Calculated properties

At the r2SCAN+rVV10 level, the short-circuited Pt/o-Hf0.5Zr0.5O2/Pt heterostructure (polar Pca2_1 phase, all layers (111)-oriented) (6 cation planes thick, ordered alloy, fcc Pt strained to fit the film, abrupt single-domain model, polarization counted from cubic fluorite, with Si in place of all the outermost cations at its top interface, polarized toward the top interface, at the interface that the polarization points away from) (remark: not checked against measurements; an electrode reconstructed) shows an interfacial O–Pt contact density (O in the film, Pt in the electrode) of 6.6 per nm², a shortest O(film)–Pt(electrode) distance of 2.01 Å, a mean contact distance between the film's oxygen and the electrode's platinum atoms of 2.14 Å, an interfacial Zr–Pt contact density (Zr in the film, Pt in the electrode) of 8.8 per nm², a shortest Zr(film)–Pt(electrode) distance of 2.99 Å and a mean contact distance between the film's zirconium and the electrode's platinum atoms of 3.31 Å.
At the r2SCAN+rVV10 level, a shorted capacitor of tetragonal (P4mm) PbTiO3 (001) between Pt(001) electrodes (17 cation planes thick, ending in TiO2, fcc Pt strained to fit the film, abrupt single-domain model, with Al in place of all the outermost cations at its top interface, polarized toward the top interface, reached by spontaneous reversal from the opposite polarity, at the interface that the polarization points away from) (remark: not checked against measurements; the film reconstructed here) shows an interfacial O–Pt contact density (O in the film, Pt in the electrode) of 13.3 per nm², a shortest O(film)–Pt(electrode) distance of 2.08 Å, a mean contact distance between the film's oxygen and the electrode's platinum atoms of 2.08 Å, an interfacial Ti–Pt contact density (Ti in the film, Pt in the electrode) of 26.6 per nm², a shortest Ti(film)–Pt(electrode) distance of 3.02 Å and a mean contact distance between the film's titanium and the electrode's platinum atoms of 3.02 Å.